Simulation summary

| Crystal | System | Theory | Remark | Energy relative to the polar orthorhombic Pca2_1 phase [meV per formula unit] |
|---|---|---|---|---|
| monoclinic (P21/c) Hf0.25Zr0.75O2 with Ce on 6.25% of the cation sites | stress-free, one quasi-random Zr23Hf7Ce2O64 cell | r2SCAN+rVV10 | not checked against measurements | -22.3 |
| P21/c HfO2 with 3.12% of the cations replaced by Pb, charge-balanced by O vacancies at 1.56% site concentration | stress-free, Hf31PbO63 SQS supercell, one configuration | DFT (LDA) | not checked against measurements | -34.7 |
| Ga,F-codoped t-ZrO2 (P42/nmc) with 3.12% Ga on the cation sublattice and 1.56% F on the anion sublattice | stress-free, Zr31GaO63F SQS supercell, one configuration | DFT (PBEsol) | the same calculation in r2SCAN+rVV10 missed its lab check | 16.6 |
| tetragonal (P42/nmc) ZrO2 with Gd on 6.25% of the cation sites, Sc on 6.25% of the cation sites and compensating vacancies on 3.12% of the O sites | stress-free, one quasi-random Zr28Gd2Sc2O62 cell | DFT (PBEsol) | the same calculation in r2SCAN+rVV10 missed its lab check; a more distorted form of the stress-free polar phase is lower | -21.6 |
| tetragonal (P42/nmc) HfO2 co-doped with Al on 12.5% and Ce on 6.25% of the cation sites, with compensating vacancies on 3.12% of the O sites | stress-free, Hf26Al4Ce2O62 SQS supercell, one configuration | DFT (PBEsol) | the same calculation in r2SCAN+rVV10 missed its lab check; the tetragonal cell is distorted, and is tetragonal only on average | -40.0 |
| antipolar Pbca-Hf0.5Zr0.5O2 with 6.25% of the host cations replaced by lanthanum and 1.56% of the oxygen sites left vacant to compensate | stress-free, Hf15Zr15La2O63 SQS supercell, one configuration | r2SCAN+rVV10 | not checked against measurements | -9.6 |
| antipolar orthorhombic (Pbca) Hf0.5Zr0.5O2 with La on 12.5% of the cation sites and F on 6.25% of the anion sites | stress-free, one quasi-random Hf14Zr14La4O60F4 cell | DFT (PBEsol) | not checked against measurements | -3.7 |
| tin-doped monoclinic ZrO2, S.G. P21/c, 3.12% cation-site doping, 3.12% of O sites vacant and uncompensated | stress-free, Zr31SnO62 SQS supercell, one configuration | DFT (r2SCAN) | not checked against measurements | -51.7 |